Simulation summary

V3Ru (Fm-3m, cubic), neutral vacancy on the ruthenium sublattice (v_Ru), 32-atom cell
functional: PBEsol
electronic density of states near the Fermi level (within about 0.4 eV): 0.913 states/eV per atom

Zn4S3Se (P63mc), Bi substituting for Se, 1 in 6
functional: PBEsol
remark: doubtful: the moment doesn't fit the electron count, so bands are partly filled on this k-mesh
cell spin magnetic moment: 0.712 μ_B
largest local spin magnetic moment μ_spin: 0.149 μ_B

Y3RuNi2 (P4/mmm)
functional: MACE-MPA-0 (machine-learned potential)
K_0: 87 GPa

Ta2Nb5 (I4/mmm, tetragonal), (110)-oriented surface, 4.6 Å film
functional: N12
theoretical energy gap: 0.0 eV

InCrS3, neutral Cr-on-In antisite in a sheet, 20-atom cell
functional: vdW-DF2
remark: doubtful
IP: 6.2 eV

IrAl3 (Cmcm, orthorhombic), (001)-oriented surface, 16.9 Å film
functional: MS-B86bl
E_vac − E_F: 4.2 eV

Ba2LaAg6, (10-10) thin film, about 7 Å thick ({11-20} on the underlying hexagonal axes), with Cd for the outermost Ag
functional: HISS
E_vac − E_F: 3.2 eV

Fe9PtPd2 (P-3m1, trigonal)
functional: r²SCAN
remark: doubtful: it includes the strain energy of another functional's geometry
E_f: 0.0 eV/atom